{"formula": "Zr7N4O8", "sg": "P-1, triclinic", "xc": "SevenNet-l3i5 (machine-learned potential)", "ΔHf [eV atom⁻¹]": -2.67}